First-principles data

| Formula | Symmetry | Case | Method | Remark | E_form [eV] |
|---|---|---|---|---|---|
| LaAsTe | Pnma | neutral As vacancy, 24-atom cell, from the pure elements | DFT (PBE) | doubtful: it includes the strain energy of another functional's geometry | 1.46 |
| InGaAlP3 | Cm, monoclinic | V(P)× center (next to 1 Al, 1 Ga and 2 In), under +1.6% of biaxial strain in the (100) plane (on the ordered crystal's own axes), 36-atom cell, from the pure elements | DFT (LDA) | doubtful: it includes the strain energy of another functional's geometry | 3.22 |